Within DFT-HSE06, carbon incorporated on the aluminum sublattice in wurtzite AlN (charge -2, spin 1/2, about Cs symmetry, nucleus: Al with 4 N at 1.89 to 1.98 Å and 1 C at 2.13 Å, 2.13 Å from the atom with the most spin, mean of 2 alike) (remark: this charge is never the stable one) is found to have a ²⁷Al nuclear quadrupole coupling constant (NQCC) of -2.60 MHz, an EFG asymmetry parameter η of 0.67, a Voronoi atomic spin population ρ of 0.013 electrons, a s-orbital spin population in the atom's PAW sphere of -0.001 electrons, a l = 1 component of the spin population in the atom's PAW sphere of 0.003 electrons and a d-orbital spin population in the atom's PAW sphere of 0.005 electrons.